First-principles data

Q: What does HSE06 on r2SCAN geometries give for an In atom (bonded to 5 O; 3.69 Å from the defect) at interstitial H (charge -1; as H on metal; nearest metals Zn at 1.6 Å, Ga at 2.2 Å, Zn at 2.7 Å, Ga at 2.9 Å and In at 3.0 Å) in amorphous InGaZnO_x (In/Ga/Zn molar ratio 1/3/2) (remark: such values missed their lab check, which had only other elements; a learned potential made the glass; usually not the lowest form at this charge)?
A: The quadrupole coupling C_Q of ¹¹⁵In is 253 MHz.

Q: What does HSE06 give for Mn on a lattice site in diamond cubic Si (No. 227) (charge -2, spin 5/2, about Td symmetry, nucleus: Mn with 4 Si at 2.43 to 2.44 Å, part of the defect and with the most spin) (remark: transition-metal guests' couplings missed their lab check; the orbital term is left out, and may be large)?
A: The isotropic ⁵⁵Mn hyperfine coupling a is -47.9 MHz and the axial ⁵⁵Mn hyperfine coupling b (A∥ = a + 2b) is 0.00 MHz.

Q: What does PBEsol ΔSCF on r2SCAN geometries give for Al substituting for Zr in baddeleyite (ZrO2) (charge -1, atom: O with 3 Zr at 2.06 to 2.12 Å, 2.8 Å from the defect) (remark: such values missed their lab check)?
A: The core-level O 1s binding-energy shift (relative to the same site in the perfect crystal) is -0.74 eV and the core-level O 1s binding-energy shift (relative to the mean over O's sites in the perfect crystal) is -0.52 eV.

Task: estimate the ωB97M-V/SMD//B3LYP-D4 result for the third transition state in the aqueous cleavage of the Si-Si bond of Si(SiH3)2(OH)-SiH3 (a cluster model of silicon) by HO2⁻ (keeping its O-O bond) (3 further explicit waters, etchant at 1 mol/L, associative path; at this point: H transfer).
Answer: intrinsic atomic orbital charge on the central Si 1.01 e and intrinsic atomic orbital charge on the leaving Si -0.06 e

Task: estimate the HISS result for a N interstitial paired with a H interstitial in 4H-SiC (μ_tot(q = +1) = 1 μB, μ_tot(q = 0) = 0 μB).
Answer: mass-weighted displacement ΔQ between the charge states (+1/0) 0.73 amu^½ Å and largest displacement of an atom between the charge states (+1/0) 0.07 Å

Q: What does rev-vdW-DF2 give for CCHCHCC(ads) on Ru(0001)?
A: The net Bader charge on the adsorbate is -1.15 e, the work function change on adsorption (one adsorbate per 1.02 nm²) is -0.47 eV and the highest harmonic wavenumber of the adsorbate is 3044 cm-1.

Q: What does transition-state theory on r2SCAN+rVV10 give for the reaction Si-F + HF → Si-F + HF of one molecule with one Si-F bond in F-doped silicon oxide (SiOF) with 7 at.% F (amorphous Si36F8O68 model) (at one 1.58 Å bond picked for a low transition state, with the attacked Si bonded to F at 1.58, O at 1.60, O at 1.61 and O at 1.61 Å, and the leaving F to Si at 1.58 Å, the 1st of 2 such) (remark: not checked against measurements; the glass is a bond-switching model; no tunnelling or back reaction)?
A: The log10 of the prefactor in s⁻¹ (including the zero-point term, 900 °C) is 12.3.

Q: What does r2SCAN give for rhombohedral Li2Si (No. 166) (geometry optimized at the r²SCAN level)?
A: The product ρλ of resistivity and mean free path (constant mean free path, along a) is 17.5 ×10⁻¹⁶ Ω m², the product ρλ of resistivity and mean free path (constant mean free path, along c) is 65.4 ×10⁻¹⁶ Ω m² and the product ρλ of resistivity and mean free path (constant mean free path, from the conductivity's mean over directions) is 23.1 ×10⁻¹⁶ Ω m².

Task: estimate the transition-state theory on r2SCAN+rVV10 result for the etch step (*NH)(*O)2SiF + HCl(g) → (*O)2SiClF···*NH2 (HCl adding across the Si-N back bond; NH in place of one of the site's O neighbours) on α-cristobalite SiO2(101) with 4.9 single silanols per nm² (1.63 nm² cell) (remark: this method missed its lab check on barriers).
Answer: log10 of the rate of crossing the barrier in s⁻¹ (from the gas at 1 Torr, per free site, 25 °C) -6.0, log10 of the rate of crossing the barrier in s⁻¹ (from the gas at 1 Torr, per free site, 250 °C) -2.5, log10 of the rate of crossing the barrier in s⁻¹ (from the gas at 1 Torr, per free site, 600 °C) -0.6, log10 of the rate constant of crossing the barrier in s⁻¹ (from the adsorbed state, 25 °C) -1.8, log10 of the rate constant of crossing the barrier in s⁻¹ (from the adsorbed state, 250 °C) 4.0 and log10 of the rate constant of crossing the barrier in s⁻¹ (from the adsorbed state, 600 °C) 7.0

Q: What does harmonic transition-state theory on r2SCAN+rVV10//rev-vdW-DF2 give for the reaction MoI* → Mo* + I* on Mo(110) precovered with 14.3 Si per nm² (1.12 nm² cell) (remark: the same calculation in rev-vdW-DF2 missed its lab check on clean surfaces' barriers; the surface itself rearranges; the layer rearranges into a higher form than its reference, and a lower one may exist)?
A: The log10 of the backward rate constant in s⁻¹ (300 °C, per site at unit coverages) is 12.6.

Q: What does ωB97M-V//ωB97X-D3(BJ) give for gas-phase elimination of the OH⁻ anion from SnCl(OH)⁻ to leave SnCl (remark: not checked against measurements)?
A: The dissociation energy at 0 K is 3.33 eV.

Task: estimate the r2SCAN result for a free-standing 1.24 nm thick (111) film of Cu (Fm-3m) (6 atomic layers, 300 K, current along [10-1]) (remark: not checked against measurements).
Answer: ballistic conductance per width (Fermi level shifted by -0.2 eV) 18.7 G₀/nm, ballistic conductance per width (Fermi level shifted by -0.1 eV) 19.0 G₀/nm, ballistic conductance per width (Fermi level shifted by +0.1 eV) 19.6 G₀/nm and ballistic conductance per width (Fermi level shifted by +0.2 eV) 20.0 G₀/nm

Task: estimate the B2GP-PLYP-D3(BJ)//ωB97X-D3(BJ) result for electron-impact ion-pair formation from gas-phase SnCl2I2 giving SnClI2⁺ and Cl⁻ (remark: not checked against measurements).
Answer: thermochemical threshold energy at 0 K 7.79 eV

Q: What does DD-PBE0 on HSE06 geometries give for interstitial H in theta-Al2O3 (C2/m) (charge 0, spin 1/2, about Cs symmetry, nucleus: O with 4 Al at 1.82 to 2.00 Å, 2.25 Å from the atom with the most spin, mean of 2 alike) (remark: this charge is never the stable one)?
A: The isotropic ¹⁷O hyperfine coupling a is -23.0 MHz, the axial ¹⁷O hyperfine coupling b (A∥ = a + 2b) is -4.97 MHz, the quadrupole coupling eQVzz/h of ¹⁷O is -0.90 MHz and the net spin on the atom (in its Voronoi cell) is 0.027 electrons.

Q: What does r2SCAN-D4//rev-vdW-DF2 give for solid Ga(BH4)(Me)2 (molecules packed in space group P212121, Z(primitive) = 4) (remark: the same calculation in rev-vdW-DF2 missed its lab check on differences between like compounds)?
A: The static sublimation energy (no vibrations) is 62.6 kJ/mol, the sublimation enthalpy at 298 K is 56.3 kJ/mol and the D4 dispersion part of the static sublimation energy is 29.7 kJ/mol.

Q: What does HSE06 give for an O vacancy near the interface of monoclinic-phase HfO2(001) on an amorphous SiO2 layer (distance from interface 1 into m-HfO2: 3.4 Å, site bonded to 3 hafnium atoms) (remark: one site in one model; a metastable level; this method missed its lab check; includes rebonding)?
A: The vertical level above valence band of monoclinic HfO2 (charge 0 to -1) is 6.13 eV, the relaxation energy after the vertical transition (charge 0 to -1) is 0.69 eV, the vertical level above valence band of monoclinic HfO2 (charge -1 to 0) is 3.95 eV, the relaxation energy after the vertical transition (charge -1 to 0) is 1.50 eV and the mass-weighted displacement ΔQ between the charge states (0/-1) is 7.5 amu^½ Å.

Task: estimate the r2SCAN result for an extra Ir atom in FSG dielectric (SiOF) (7% F) (total cell charge +2, mean over cells of the lowest-energy site) (remark: this method missed its lab check; the glass is a bond-switching model).
Answer: distance from Ir to its nearest atom 2.02 Å

Q: What does r2SCAN+rVV10 on rescaled rev-vdW-DF2 geometries give for B in place of one Si atom in the top plane of the Si-terminated MnP-type RhSi(011) surface (c > a > b cell setting) (remark: the same calculation in rev-vdW-DF2 missed its lab check on pure metals)?
A: The substitution energy (B taken from gaseous BH3 minus 3/2 H2, Si returned to solid Si) is 0.33 eV and the segregation energy (from the like site 4.2 Å deep, negative if this site is favored) is -0.61 eV.

Task: estimate the LAK on r2SCAN geometries result for an O atom (bonded to 4 In; to 3 In and 1 Zn without the defect; 3.39 Å from the defect) at an O vacancy holding one H (charge -1; as H on metal; the missing O was bonded to 2 In and 2 Zn; nearest metals In at 1.6 Å, In at 1.9 Å, In at 2.5 Å, Zn at 2.5 Å and Zn at 2.8 Å) in amorphous In-Ga-Zn oxide (In:Ga:Zn = 5:1:6) (remark: such values missed their lab check; a learned potential made the glass; it may ionize in a larger cell; metals trap two of the electrons, and in HSE06 such forms are almost never as stable as charge +1; includes a lasting rearrangement of the glass).
Answer: quadrupole coupling C_Q of ¹⁷O -2.38 MHz

Task: estimate the HSE06 result for shandite-type Pd3Tl2S2 (geometry optimized at the r²SCAN level).
Answer: ballistic conductance per area (across the (0001) plane) 0.265 ×10¹⁵ S/m², ballistic conductance per area (across the (10-10) plane) 0.307 ×10¹⁵ S/m², ballistic conductance per area (across the (11-20) plane) 0.304 ×10¹⁵ S/m² and ballistic conductance per area (across the (10-11) plane) 0.299 ×10¹⁵ S/m²

Q: What does HSE06 give for N_O in amorphous In-Ga-Zn-O (In:Ga:Zn = 2:1:1) (remark: a learned potential made the glass; not checked against measurements, and a related check on crystals missed)?
A: The standard deviation over sites of the reaction energy of filling the O vacancy (from ½N2, charge 0 when empty and -1 when filled, Fermi level at the conduction band minimum) is 0.55 eV and the standard deviation over sites of the reaction energy of filling the O vacancy (from ½N2, charge +2 when empty and -1 when filled, Fermi level at the conduction band minimum) is 0.65 eV.

Task: estimate the a collision-limit estimate on CCSD(T)//PBE0-D3(BJ) result for the gas-phase reaction LaCp2I → LaCp2 + I (remark: not checked against measurements; a large T1 diagnostic).
Answer: log10 of an upper bound on the high-pressure rate constant in s⁻¹ (200 °C) -29.0, log10 of an upper bound on the high-pressure rate constant in s⁻¹ (300 °C) -21.2 and log10 of an upper bound on the high-pressure rate constant in s⁻¹ (400 °C) -15.7

Q: What does ωB97M(2)//PBE0-D3(BJ) give for the gas-phase reaction Al(N(CH3)2)2Br → Al(N(CH3)2)Br + N(CH3)2 (remark: not checked against measurements)?
A: The reaction enthalpy at 298 K is 381.3 kJ/mol.

Q: What does rev-vdW-DF2 give for the reaction RuCp2* → Ru(cyclo[CCHCHCHCH])(Cp)* + H* on Al-terminated RuAl(100) precovered with 5.0 C2H5 per nm² (surface cell area 1.61 nm²)?
A: The C-H distance in the transition state (breaking bond) is 1.52 Å, the magnitude of the transition state's imaginary frequency (rigid slab) is 1418 cm-1, the net Bader charge on the adsorbate in the transition state is -0.55 e and the zero-point correction to the forward barrier is -0.17 eV.